Crystal  Symmetry  Method  Result
cubic RhCuZnGa  F-43m, No. 216  DFT-r2SCAN  ε″ (interband, 3 eV) 5.9; ε″ (interband, 5 eV) 10
cubic erbium phosphide  Fm-3m, No. 225  DFT-r2SCAN  ε″ (interband, 3 eV) 8.8; ε″ (interband, 5 eV) 8.9
ScRh3  I4/mmm  DFT-r2SCAN  ε″ (interband, 0.5 eV) 96; ε″ (interband, 0.75 eV) 105; ε″ (interband, 1 eV) 63; ε″ (interband, 1.25 eV) 54; ε″ (interband, 1.5 eV) 39; ε″ (interband, 2 eV) 27
orthorhombic Sr2NiIrIn4  Amm2, No. 38  DFT-r2SCAN  ε″ (interband, 3 eV) 12; ε″ (interband, 5 eV) 5.5
cubic MgRhPdAl  F-43m, No. 216  DFT-r2SCAN  ε″ (interband, 0.5 eV) 56; ε″ (interband, 0.75 eV) 27; ε″ (interband, 1 eV) 19; ε″ (interband, 1.25 eV) 16; ε″ (interband, 1.5 eV) 15; ε″ (interband, 2 eV) 13
orthorhombic ErPtAl  Pnma, No. 62  DFT-r2SCAN  ε″ (interband, 3 eV) 12; ε″ (interband, 5 eV) 6.7
tetragonal LaHfPt2Al  I-4m2, No. 119  DFT-r2SCAN  ε″ (interband, 0.5 eV) 57; ε″ (interband, 0.75 eV) 38; ε″ (interband, 1 eV) 42; ε″ (interband, 1.25 eV) 28; ε″ (interband, 1.5 eV) 26; ε″ (interband, 2 eV) 13
LaScTe2  R-3m  r²SCAN+rVV10  ε″ (interband, 0.5 eV) 25; ε″ (interband, 0.75 eV) 6.9; ε″ (interband, 1 eV) 4.5; ε″ (interband, 1.25 eV) 3.7; ε″ (interband, 1.5 eV) 3.3; ε″ (interband, 2 eV) 2.8
orthorhombic La5Co2In  Immm, No. 71  DFT-r2SCAN  ε″ (interband, 3 eV) 13; ε″ (interband, 5 eV) 5.7
rhombohedral LaPtAu4  R3m, No. 160  DFT-r2SCAN  ε″ (interband, 0.5 eV) 29; ε″ (interband, 0.75 eV) 21; ε″ (interband, 1 eV) 22; ε″ (interband, 1.25 eV) 28; ε″ (interband, 1.5 eV) 36; ε″ (interband, 2 eV) 18
tetragonal La4Ni3Bi8  P-4m2, No. 115  r²SCAN+rVV10  ε″ (interband, 3 eV) 12; ε″ (interband, 5 eV) 9.1
cubic Ag7Ge  Fm-3m, No. 225  DFT-r2SCAN  ε″ (interband, 0.5 eV) 72; ε″ (interband, 0.75 eV) 79; ε″ (interband, 1 eV) 50; ε″ (interband, 1.25 eV) 29; ε″ (interband, 1.5 eV) 20; ε″ (interband, 2 eV) 8.5